First-principles data

Compound & Space group & Case & Functional & Remark & Ballistic conductance per width [G₀/nm] & Ballistic conductance per cross-sectional area [×10¹⁵ S/m²] & Ratio to the bulk's ballistic conductance per area & Ratio to the bulk's conductivity (at the same constant relaxation time) \\
\hline
Nb & Im-3m & free-standing 0.94 nm thick (110) film, 4 atomic layers, 300 K, current along [001] & PBEsol on rescaled r2SCAN geometries & not checked against measurements & 20.3 & 1.69 & 0.856 & 0.799 \\